DFT results

| Compound | Space group | Theory | Formation energy [eV per atom] | experiment |
|---|---|---|---|---|
| W2C | P-31m | r2SCAN | 0.0 | W2C (β): formation enthalpy = -26 kJ/mol (single crystal) |
| MnFe | P4/mmm | PBE | 0.0 | - |
| monoclinic ordered Ba0.5Ca0.5Cl2 | #14 | r2SCAN+rVV10 | -2.9 | - |
| NaYSiS4 | Ama2 | HSEsol | -1.5 | - |